DFT results

compound, symmetry, system, functional, volume per atom [Å3/atom]
Nb4Se3S, No. 187, at 10 GPa, PET-OMat-S (machine-learned potential), 16.5